Relaxed structures from a DFT study of these cases:
- an O vacancy with added 2 H near the interface of SiO2 on Si(001) (model 2)
- an O vacancy near the interface of SiO2 on Si(001) (model 2)

They can include metastable forms and reference structures, such as a clean host or a free molecule. Learned potentials proposed many of the starting structures, and made any amorphous part.

A periodic cell (H8O83Si167, charge +2), relaxed in r2SCAN:
258
Lattice="12.1738 0 0 0 12.1738 0 0.0833 -0.0539 29.9199" pbc="T T T"
H 12.12 8.213 0.034
Si 9.077 6.938 0.19
Si 7.028 10.731 0.544
Si 4.128 5.243 0.642
O 7.848 7.891 0.654
Si 0.938 0.401 0.82
O 8.652 5.522 0.84
O 3.912 6.798 1.028
H 3.541 1.226 1.071
Si 10.083 2.998 1.114
Si 11.181 7.754 1.074
O 2.055 11.414 1.113
Si 4.928 1.748 1.186
Si 0.045 4.08 1.242
Si 10.912 11.638 1.253
O 3.011 9.097 1.849
Si 7.326 8.82 1.94
Si 6.154 0.049 2.206
Si 8.754 4.596 2.211
Si 1.158 2.318 2.305
Si 4.763 3.751 2.339
Si 3.566 7.649 2.388
Si 2.527 10.556 2.43
Si 9.936 1.139 2.491
Si 12.076 6.07 2.453
Si 10.996 9.649 2.457
Si 6.759 4.281 3.514
Si 5.599 7.998 3.503
Si 7.94 0.658 3.632
Si 9.041 9.184 3.617
Si 4.359 11.494 3.606
Si 2.987 3.004 3.669
Si 1.822 6.681 3.686
Si 10.285 5.473 3.805
Si 0.654 10.218 3.81
Si 11.666 1.807 3.88
Si 6.15 6.127 4.891
Si 3.702 1.165 4.971
Si 7.328 2.485 4.979
Si 2.416 4.842 5.037
Si 9.658 7.353 5.045
Si 4.959 9.718 5.011
Si 8.507 10.993 5.016
Si 10.988 3.664 5.145
Si 0.071 12.099 5.126
Si 1.246 8.431 5.158
Si 5.512 1.834 6.347
Si 4.312 5.482 6.304
Si 1.918 0.564 6.414
Si 9.133 3.038 6.419
Si 7.877 6.704 6.404
Si 11.527 7.891 6.429
Si 3.124 9.098 6.399
Si 6.724 10.36 6.406
Si 10.357 11.538 6.402
Si 0.639 4.275 6.473
Si 6.123 0.017 7.74
Si 4.907 3.663 7.714
Si 3.706 7.276 7.743
Si 9.764 1.197 7.759
Si 1.274 2.404 7.764
Si 8.526 4.875 7.765
Si 12.17 6.092 7.814
Si 7.306 8.533 7.771
Si 10.964 9.731 7.783
Si 2.51 10.925 7.775
Si 7.949 0.588 9.115
Si 11.612 1.783 9.118
Si 3.092 3.043 9.113
Si 6.714 4.252 9.126
Si 1.86 6.72 9.121
Si 5.491 7.921 9.134
Si 9.138 9.123 9.13
Si 0.649 10.339 9.118
Si 4.32 11.578 9.123
Si 10.348 5.465 9.155
Si 3.695 1.212 10.495
Si 7.318 2.394 10.471
Si 10.975 3.604 10.468
Si 2.472 4.88 10.457
Si 6.132 6.103 10.478
Si 9.762 7.321 10.497
Si 1.258 8.541 10.51
Si 4.901 9.763 10.495
Si 8.559 10.951 10.499
Si 0.051 12.142 10.516
Si 9.149 2.966 11.82
Si 0.634 4.257 11.793
Si 4.306 5.488 11.817
Si 1.891 0.575 11.883
Si 5.513 1.798 11.873
Si 7.944 6.734 11.857
Si 11.582 7.945 11.864
Si 3.077 9.193 11.873
Si 6.726 10.373 11.851
Si 10.396 11.513 11.882
Si 1.282 2.452 13.15
Si 8.541 4.832 13.099
Si 12.167 6.077 13.143
Si 3.728 7.34 13.144
Si 9.744 1.146 13.226
Si 4.935 3.667 13.182
Si 7.386 8.604 13.228
Si 11.019 9.731 13.335
Si 6.064 12.133 13.272
Si 2.467 10.954 13.359
Si 1.853 6.741 14.393
Si 11.632 1.814 14.467
Si 3.117 3.046 14.513
Si 6.777 4.277 14.53
Si 10.311 5.44 14.475
Si 5.555 7.956 14.523
Si 7.895 0.529 14.613
Si 9.173 9.171 14.711
Si 0.64 10.361 14.781
Si 4.303 11.507 14.768
Si 2.585 4.984 15.72
Si 11.012 3.623 15.801
Si 6.406 6.205 15.829
Si 7.422 2.462 15.865
Si 9.445 7.124 15.881
Si 12.191 0.165 16.033
Si 3.702 1.294 15.978
Si 1.209 8.357 15.98
Si 4.895 9.563 16.131
Si 8.523 10.989 16.165
O 7.913 6.663 16.464
Si 0.647 4.515 16.983
Si 4.282 6.02 17.063
Si 11.535 7.312 17.128
Si 10.13 0.298 17.245
Si 5.597 1.991 17.219
Si 9.375 2.626 17.188
Si 3.258 8.207 17.303
Si 1.833 0.939 17.367
O 12.162 5.884 17.644
Si 6.785 9.945 17.564
O 6.079 0.829 18.247
O 5.338 3.294 18.178
H 2.189 11.99 18.271
Si 1.495 3.03 18.538
O 11.401 8.163 18.509
O 9.132 3.395 18.671
Si 4.306 4.391 18.753
O 3.086 8.477 18.938
Si 6.046 11.6 19.028
O 2.906 3.652 19.133
O 9.882 10.2 19.214
Si 7.38 8.417 19.388
Si 10.489 11.692 19.4
O 8.921 7.844 19.458
Si 10.306 8.691 19.541
O 4.539 11.381 19.616
O 6.418 7.085 19.675
O 0.472 2.936 19.809
O 12.056 11.687 19.879
O 4.968 4.909 20.19
Si 8.912 3.215 20.251
O 7.056 11.721 20.304
Si 2.983 8.335 20.533
O 7.875 2.027 20.569
H 7.164 9.23 20.61
O 9.65 0.14 20.652
Si 5.389 6.37 20.658
O 2.327 0.026 20.826
Si 8.12 0.493 21.047
O 10.306 2.944 21.015
O 8.233 4.525 21.044
O 1.509 7.876 20.999
O 11.053 8.728 20.968
Si 3.664 11.284 20.961
O 4.14 7.277 21.093
Si 11.901 2.748 21.209
O 3.276 9.743 21.24
Si 0.747 12.101 21.191
O 11.703 6.391 21.729
Si 12.232 7.925 21.715
O 0.158 1.31 21.796
O 6.316 5.95 22.186
O 4.572 11.735 22.216
O 0.127 3.854 22.317
O 0.646 10.97 22.319
H 7.957 0.372 22.501
Si 7.485 4.634 22.46
O 6.658 3.326 22.872
Si 11.924 5.3 22.873
H 5.917 6.269 23.042
O 0.118 8.608 23.195
Si 12.193 10.19 23.565
Si 4.548 -0.025 23.763
O 4.89 1.554 23.79
O 10.549 5.305 23.778
O 0.928 5.852 23.798
O 10.666 10.703 23.767
Si 6.044 2.565 24.192
Si 9.179 4.666 24.259
O 3.085 11.872 24.382
O 9.369 3.121 24.616
O 5.668 11.391 24.634
O 8.159 10.566 24.733
O 5.492 6.343 24.825
O 3.113 5.235 24.947
O 6.23 8.858 24.867
O 0.894 10.493 24.901
O 7.213 1.797 25.009
O 5.407 3.767 25.041
Si 9.676 11.037 25
O 9.585 0.487 25.198
Si 1.53 5.418 25.215
Si 6.679 10.36 25.325
Si 8.772 1.849 25.471
Si 4.605 5.082 25.459
Si 2.325 10.984 25.491
O 0.834 4.001 25.616
Si 5.907 7.605 25.804
O 9.137 5.525 25.903
O 3.244 9.714 25.893
H 10.02 5.931 25.967
O 1.223 6.627 26.238
O 10.254 10.139 26.209
O 2.85 2.595 26.408
O 7.261 7.208 26.61
O 0.392 1.564 26.826
Si 1.3 2.925 26.755
O 4.737 7.871 26.858
O 2.124 11.811 26.862
O 8.905 2.273 27.008
O 6.644 10.445 26.952
H 3.487 2.379 27.097
O 4.673 5.183 27.058
Si 8.112 6.043 27.289
Si 3.665 9.006 27.294
O 11.952 8.478 27.494
O 7.227 4.748 27.591
Si 1.045 7.435 27.641
Si 11.082 9.869 27.566
Si 0.858 0.235 27.672
O 11.979 11.195 27.808
O 5.362 2.872 28.001
O 2.369 8.316 27.962
O 1.129 3.695 28.143
Si 5.683 4.455 28.085
O 5.54 0.261 28.21
O 4.416 10.023 28.307
O 9.073 6.581 28.442
Si 5.842 10.829 28.355
O 9.258 0.158 28.486
Si 8.905 1.737 28.535
O 9.962 9.79 28.749
O 0.882 6.263 28.755
Si 5.855 1.655 28.995
O 1.247 0.739 29.156
O 7.444 1.894 29.191
Si 1.312 4.771 29.322
O 9.894 2.65 29.413
O 5.494 5.107 29.531
Si 9.374 11.103 29.593
O 2.9 4.735 29.71

A periodic cell (H8O83Si167, charge +2), relaxed in r2SCAN:
258
Lattice="12.1738 0 0 0 12.1738 0 0.0833 -0.0539 29.9199" pbc="T T T"
H 12.117 8.214 0.037
Si 9.052 6.919 0.13
Si 7.028 10.735 0.536
Si 4.103 5.245 0.642
O 7.843 7.897 0.622
Si 0.933 0.406 0.817
O 8.625 5.531 0.844
O 3.875 6.797 1.034
Si 11.15 7.746 1.047
H 3.542 1.229 1.07
Si 10.068 3.002 1.112
O 2.048 11.42 1.119
Si 4.929 1.755 1.184
Si 0.026 4.085 1.242
Si 10.905 11.64 1.248
Si 7.324 8.81 1.913
O 3 9.101 1.859
Si 6.15 0.05 2.202
Si 8.737 4.603 2.203
Si 1.145 2.324 2.302
Si 4.751 3.754 2.339
Si 12.055 6.079 2.445
Si 3.547 7.65 2.394
Si 10.986 9.641 2.441
Si 2.517 10.56 2.435
Si 9.927 1.14 2.489
Si 6.747 4.28 3.513
Si 5.593 7.995 3.491
Si 7.932 0.657 3.632
Si 9.031 9.18 3.605
Si 4.353 11.496 3.604
Si 2.976 3.004 3.666
Si 1.802 6.682 3.687
Si 10.272 5.472 3.8
Si 0.637 10.215 3.805
Si 11.656 1.806 3.878
Si 6.139 6.127 4.887
Si 3.691 1.165 4.97
Si 7.318 2.484 4.977
Si 2.403 4.842 5.033
Si 9.648 7.354 5.04
Si 4.952 9.714 5.004
Si 8.497 10.987 5.01
Si 10.977 3.664 5.141
Si 0.059 12.096 5.123
Si 1.232 8.433 5.158
Si 5.501 1.832 6.344
Si 4.301 5.481 6.299
Si 1.906 0.561 6.411
Si 9.124 3.036 6.416
Si 7.868 6.703 6.401
Si 11.514 7.89 6.429
Si 3.116 9.097 6.395
Si 6.715 10.357 6.403
Si 10.345 11.535 6.399
Si 0.628 4.273 6.471
Si 6.112 0.014 7.737
Si 4.896 3.662 7.71
Si 3.697 7.275 7.739
Si 9.753 1.195 7.757
Si 1.263 2.401 7.761
Si 8.517 4.874 7.762
Si 12.161 6.09 7.812
Si 7.298 8.531 7.77
Si 10.954 9.73 7.783
Si 2.5 10.922 7.774
Si 7.938 0.586 9.114
Si 11.602 1.781 9.116
Si 3.081 3.042 9.11
Si 6.704 4.248 9.121
Si 1.852 6.718 9.118
Si 5.483 7.916 9.131
Si 9.129 9.121 9.133
Si 0.639 10.336 9.12
Si 4.308 11.577 9.123
Si 10.339 5.461 9.154
Si 3.684 1.213 10.496
Si 7.306 2.392 10.471
Si 10.967 3.601 10.469
Si 2.464 4.879 10.457
Si 6.123 6.097 10.475
Si 9.754 7.316 10.496
Si 1.249 8.536 10.511
Si 4.892 9.759 10.489
Si 8.55 10.952 10.501
Si 0.044 12.142 10.517
Si 9.139 2.962 11.819
Si 0.627 4.259 11.795
Si 4.3 5.483 11.818
Si 6.715 10.368 11.847
Si 1.879 0.58 11.887
Si 5.5 1.8 11.876
Si 7.937 6.724 11.853
Si 11.574 7.936 11.868
Si 3.072 9.188 11.87
Si 10.389 11.515 11.885
Si 8.535 4.825 13.102
Si 3.721 7.335 13.144
Si 9.739 1.149 13.233
Si 1.275 2.461 13.158
Si 4.924 3.666 13.193
Si 12.157 6.069 13.156
Si 7.373 8.594 13.216
Si 11.015 9.728 13.329
Si 2.467 10.952 13.349
Si 6.053 12.129 13.268
Si 1.849 6.736 14.399
Si 11.622 1.834 14.48
Si 3.107 3.051 14.531
Si 6.774 4.275 14.537
Si 10.297 5.424 14.492
Si 5.55 7.947 14.522
Si 7.883 0.52 14.609
Si 9.163 9.152 14.689
Si 0.646 10.354 14.765
Si 4.296 11.507 14.769
Si 2.566 4.988 15.745
Si 6.399 6.202 15.837
Si 7.41 2.449 15.868
Si 10.997 3.626 15.857
Si 9.434 7.12 15.876
Si 12.213 0.162 16.003
Si 3.697 1.292 15.991
Si 1.214 8.36 15.978
Si 4.886 9.558 16.126
Si 8.51 10.958 16.14
O 7.905 6.666 16.476
Si 0.624 4.557 17.03
Si 4.278 6.019 17.078
Si 11.52 7.354 17.117
Si 10.149 0.236 17.181
Si 5.592 1.993 17.232
Si 9.355 2.552 17.207
Si 3.26 8.209 17.313
Si 1.819 0.961 17.372
Si 6.779 9.928 17.561
O 12.136 5.935 17.686
O 5.333 3.287 18.205
O 6.113 0.85 18.278
H 2.163 12.022 18.293
O 11.355 8.298 18.438
Si 1.484 3.052 18.561
O 9.027 3.195 18.764
Si 4.305 4.396 18.776
O 3.112 8.494 18.946
Si 6.039 11.594 19.008
O 2.903 3.657 19.155
Si 10.515 11.704 19.338
O 8.921 7.849 19.445
Si 7.372 8.402 19.397
O 9.821 10.24 19.377
Si 10.294 8.713 19.555
O 4.544 11.397 19.617
O 6.434 7.065 19.709
O 0.468 2.921 19.838
O 12.053 11.707 19.874
O 4.978 4.899 20.213
Si 8.957 3.254 20.346
O 7.048 11.731 20.308
O 9.64 0.347 20.473
Si 3.006 8.338 20.542
H 7.163 9.228 20.612
Si 5.405 6.355 20.704
O 2.331 0.02 20.828
O 7.831 2.042 20.887
O 1.53 7.888 20.992
O 11.071 8.672 20.957
Si 3.675 11.29 20.971
Si 8.17 0.352 21.087
O 10.33 2.955 21.084
O 8.227 4.52 21.098
O 4.152 7.274 21.102
Si 0.753 12.088 21.195
Si 11.941 2.745 21.262
O 3.312 9.745 21.25
H 7.197 2.431 21.576
O 11.765 6.35 21.71
Si 0.083 7.891 21.718
O 0.16 1.286 21.821
O 6.304 5.952 22.228
O 4.588 11.765 22.21
O 0.642 10.932 22.288
O 0.18 3.842 22.356
H 8.101 0.123 22.528
Si 7.553 4.702 22.583
O 6.715 3.283 22.8
Si 11.925 5.291 22.904
H 5.918 6.298 23.09
O 0.125 8.589 23.19
Si 12.199 10.17 23.558
O 10.52 5.297 23.709
O 10.673 10.7 23.749
Si 4.564 -0.015 23.77
O 4.924 1.567 23.775
O 0.923 5.864 23.822
Si 6.079 2.573 24.188
Si 9.222 4.732 24.439
O 3.101 11.882 24.38
O 9.409 3.126 24.579
O 5.693 11.401 24.619
O 8.177 10.594 24.728
O 5.498 6.385 24.809
O 3.137 5.218 24.913
O 6.255 8.874 24.89
O 0.91 10.499 24.876
O 7.254 1.803 24.977
O 5.47 3.827 24.958
Si 9.699 11.05 24.998
O 9.621 0.502 25.168
Si 1.557 5.42 25.222
Si 6.702 10.373 25.334
Si 4.631 5.112 25.434
Si 8.823 1.877 25.451
Si 2.334 10.985 25.489
O 0.873 3.995 25.612
Si 5.941 7.614 25.831
O 8.985 5.463 25.856
O 3.25 9.716 25.886
O 10.282 10.156 26.2
O 1.304 6.628 26.256
O 2.874 2.583 26.459
O 7.253 7.207 26.66
O 0.409 1.567 26.819
Si 1.318 2.929 26.765
O 4.736 7.876 26.853
O 2.127 11.806 26.857
O 8.921 2.271 26.996
O 4.693 5.177 27.03
O 6.662 10.486 26.956
H 3.524 2.492 27.166
Si 8.177 5.992 27.193
Si 3.671 9.009 27.292
O 11.98 8.493 27.488
Si 1.062 7.44 27.643
Si 11.098 9.869 27.563
Si 0.867 0.24 27.67
O 7.237 4.754 27.652
O 11.985 11.204 27.813
O 5.346 2.894 28.009
O 2.379 8.334 27.978
O 1.113 3.7 28.146
Si 5.703 4.481 28.089
O 5.525 0.278 28.212
O 4.425 10.036 28.295
O 9.08 6.549 28.416
Si 5.843 10.849 28.353
O 9.254 0.161 28.477
Si 8.903 1.741 28.523
O 9.969 9.795 28.739
O 0.886 6.275 28.763
Si 5.849 1.674 28.989
O 1.254 0.743 29.156
O 7.441 1.899 29.174
Si 1.291 4.778 29.322
O 9.892 2.642 29.415
O 5.458 5.125 29.533
Si 9.375 11.105 29.579
O 2.874 4.721 29.728

A periodic cell (H8O83Si167, charge +2), relaxed in r2SCAN:
258
Lattice="12.1738 0 0 0 12.1738 0 0.0833 -0.0539 29.9199" pbc="T T T"
H 12.104 8.216 0.04
Si 9.039 6.905 0.125
O 7.836 7.893 0.611
Si 7.019 10.732 0.553
Si 4.098 5.24 0.661
Si 0.928 0.406 0.818
O 8.609 5.523 0.849
O 3.864 6.795 1.036
Si 11.139 7.739 1.047
H 3.538 1.228 1.083
Si 10.065 3.002 1.124
O 2.043 11.418 1.114
Si 4.923 1.755 1.205
Si 10.9 11.638 1.25
Si 0.021 4.078 1.253
Si 7.319 8.798 1.912
O 2.996 9.1 1.856
Si 6.145 0.048 2.215
Si 8.729 4.6 2.211
Si 1.143 2.318 2.308
Si 4.748 3.755 2.357
Si 12.05 6.077 2.447
Si 3.54 7.649 2.396
Si 10.977 9.636 2.44
Si 2.511 10.559 2.432
Si 9.921 1.135 2.493
Si 6.745 4.277 3.524
Si 5.588 7.99 3.49
Si 7.929 0.654 3.64
Si 9.025 9.174 3.604
Si 4.345 11.492 3.608
Si 2.97 3.001 3.676
Si 1.796 6.681 3.689
Si 10.268 5.47 3.803
Si 0.631 10.211 3.802
Si 11.652 1.802 3.881
Si 6.136 6.126 4.891
Si 3.687 1.161 4.974
Si 7.316 2.48 4.984
Si 2.397 4.841 5.037
Si 9.645 7.351 5.042
Si 4.949 9.71 5.004
Si 8.494 10.981 5.011
Si 10.974 3.661 5.142
Si 0.055 12.091 5.123
Si 1.228 8.432 5.158
Si 5.498 1.828 6.347
Si 4.298 5.479 6.301
Si 1.902 0.557 6.412
Si 9.122 3.034 6.42
Si 7.865 6.702 6.402
Si 11.511 7.888 6.429
Si 3.113 9.093 6.394
Si 6.711 10.354 6.403
Si 10.341 11.53 6.399
Si 0.624 4.271 6.472
Si 6.11 0.011 7.737
Si 4.894 3.659 7.711
Si 3.694 7.272 7.739
Si 9.752 1.191 7.756
Si 1.261 2.399 7.761
Si 8.516 4.872 7.762
Si 12.158 6.088 7.812
Si 7.296 8.529 7.77
Si 10.952 9.726 7.784
Si 2.499 10.918 7.772
Si 7.937 0.583 9.112
Si 11.6 1.778 9.114
Si 3.08 3.039 9.109
Si 6.703 4.246 9.12
Si 1.851 6.714 9.118
Si 5.482 7.913 9.13
Si 9.127 9.119 9.131
Si 0.639 10.332 9.117
Si 4.307 11.574 9.121
Si 10.337 5.459 9.153
Si 3.685 1.21 10.493
Si 7.307 2.39 10.468
Si 10.967 3.599 10.465
Si 2.464 4.876 10.455
Si 6.123 6.094 10.473
Si 9.752 7.314 10.494
Si 1.249 8.533 10.509
Si 4.892 9.756 10.486
Si 8.55 10.95 10.497
Si 0.045 12.139 10.512
Si 9.14 2.959 11.815
Si 0.626 4.255 11.791
Si 4.301 5.479 11.816
Si 6.716 10.367 11.842
Si 1.88 0.576 11.882
Si 5.501 1.797 11.873
Si 7.936 6.721 11.851
Si 11.573 7.933 11.863
Si 3.073 9.184 11.866
Si 10.391 11.511 11.879
Si 8.534 4.82 13.1
Si 12.156 6.066 13.15
Si 3.722 7.332 13.14
Si 9.745 1.147 13.225
Si 1.278 2.457 13.152
Si 4.928 3.663 13.19
Si 7.374 8.593 13.209
Si 11.017 9.726 13.323
Si 2.469 10.95 13.343
Si 6.055 12.128 13.263
Si 1.847 6.733 14.389
Si 11.628 1.828 14.473
Si 3.108 3.051 14.525
Si 6.775 4.271 14.537
Si 10.299 5.419 14.486
Si 5.551 7.949 14.515
Si 7.891 0.517 14.597
Si 9.165 9.149 14.681
Si 0.65 10.348 14.758
Si 4.297 11.507 14.761
Si 2.571 4.989 15.735
Si 11.004 3.619 15.848
Si 6.397 6.203 15.83
Si 7.419 2.439 15.862
Si 9.435 7.116 15.868
Si 0.048 0.155 15.996
Si 3.701 1.292 15.984
Si 1.219 8.357 15.969
Si 4.889 9.563 16.116
Si 8.514 10.957 16.128
O 7.905 6.665 16.464
Si 0.63 4.552 17.021
Si 4.276 6.026 17.064
Si 11.524 7.348 17.104
Si 10.158 0.224 17.172
Si 5.596 1.994 17.224
Si 9.371 2.534 17.194
Si 3.263 8.214 17.308
Si 1.825 0.957 17.368
Si 6.787 9.936 17.541
O 12.137 5.928 17.674
O 5.354 3.311 18.161
O 6.09 0.861 18.295
H 2.176 12.02 18.29
O 11.359 8.288 18.427
Si 1.507 3.055 18.552
O 9.072 3.155 18.762
Si 4.329 4.414 18.759
O 3.096 8.509 18.933
Si 6.042 11.591 18.997
O 2.933 3.648 19.121
Si 10.528 11.7 19.332
O 8.914 7.848 19.415
Si 7.356 8.392 19.36
O 9.843 10.235 19.367
Si 10.29 8.701 19.537
O 6.379 7.092 19.594
O 4.559 11.367 19.624
O 0.527 2.951 19.865
O 12.069 11.73 19.869
O 4.989 4.912 20.174
Si 9.005 3.217 20.343
O 7.055 11.725 20.296
O 9.651 0.322 20.483
Si 3.034 8.307 20.532
H 7.159 9.217 20.578
Si 5.475 6.351 20.721
O 2.358 0 20.838
O 7.858 2.026 20.894
O 11.069 8.65 20.941
O 1.542 7.867 20.98
Si 3.695 11.254 20.979
Si 8.175 0.332 21.083
O 10.373 2.884 21.082
O 8.332 4.49 21.094
O 4.173 7.257 21.06
Si 0.78 12.078 21.189
Si 11.982 2.731 21.267
O 3.311 9.72 21.255
H 7.204 2.437 21.546
O 11.767 6.337 21.697
Si 0.096 7.883 21.691
O 0.218 1.282 21.839
O 6.411 5.989 22.055
O 4.609 11.729 22.226
O 0.633 10.919 22.274
O 0.147 3.818 22.41
Si 7.439 4.803 22.438
H 8.102 0.098 22.524
O 6.67 3.352 22.743
Si 11.914 5.296 22.895
O 0.123 8.574 23.172
Si 12.211 10.152 23.547
O 4.957 1.571 23.742
O 10.491 5.266 23.696
Si 4.59 -0.011 23.773
O 10.683 10.687 23.759
O 0.866 5.873 23.858
Si 6.049 2.655 24.122
Si 9.083 4.886 24.33
O 3.132 11.884 24.398
O 9.557 3.118 24.611
H 10.53 3.071 24.574
O 5.734 11.458 24.653
O 8.172 10.568 24.758
O 7.312 1.962 24.89
O 3.087 5.193 24.921
O 5.459 6.391 24.938
O 6.187 8.901 24.934
O 0.933 10.486 24.857
O 5.416 3.833 24.969
Si 9.698 11.005 25.001
O 9.606 0.483 25.164
Si 1.521 5.411 25.242
Si 6.686 10.375 25.367
Si 8.792 1.82 25.491
Si 4.585 5.128 25.458
Si 2.347 10.981 25.49
O 0.813 3.978 25.617
O 8.904 5.448 25.821
Si 5.91 7.631 25.878
O 3.257 9.719 25.919
O 10.289 10.141 26.21
O 1.279 6.609 26.288
O 2.836 2.542 26.452
O 7.271 7.277 26.675
O 0.368 1.569 26.827
Si 1.298 2.921 26.774
O 2.103 11.814 26.846
O 8.907 2.266 27.005
O 4.753 7.901 26.96
O 6.66 10.502 26.988
H 3.516 2.535 27.137
O 4.571 5.125 27.066
Si 8.124 6.014 27.189
Si 3.665 9.026 27.339
O 11.967 8.482 27.51
O 7.16 4.784 27.606
Si 11.092 9.859 27.584
Si 0.851 0.238 27.673
Si 1.056 7.436 27.671
O 11.972 11.2 27.824
O 5.323 2.885 28.02
O 2.361 8.346 28
O 1.117 3.711 28.145
Si 5.641 4.481 28.09
O 5.533 0.289 28.232
O 4.396 10.079 28.333
O 9.064 6.509 28.41
Si 5.833 10.859 28.382
O 9.23 0.163 28.484
Si 8.89 1.742 28.554
O 9.951 9.795 28.745
O 0.89 6.274 28.795
Si 5.835 1.684 29.012
O 1.244 0.747 29.154
O 7.43 1.929 29.186
Si 1.29 4.772 29.341
O 9.893 2.645 29.417
O 5.446 5.117 29.544
Si 9.36 11.103 29.593
O 2.867 4.701 29.755
